Crystal & Symmetry & System & Method & Result \\
\hline
Ga2 Ni4 Sr1 & I4/mcm & (101) face, 7.9 Å thick film & DFT (r2SCAN) & electronic density of states near the Fermi level (within about 0.2 eV) 0.751 states/eV per atom \\
Sr1 Zn1 & Pnma & - & optB88-vdW & electronic density of states near the Fermi level (within about 0.2 eV) 0.889 states/eV per atom \\
Cu1 Nb1 Ru1 & I4mm & - & DFT (r2SCAN) & electronic density of states near the Fermi level (within about 0.2 eV) 0.624 states/eV per atom; average Fermi velocity 2.089 10⁵ m/s \\
Pd1 Sn2 Sr1 Zn1 & P4/nmm & (100) face, 4.5 Å thick film & DFT (r2SCAN) & electronic density of states near the Fermi level (within about 0.2 eV) 0.532 states/eV per atom \\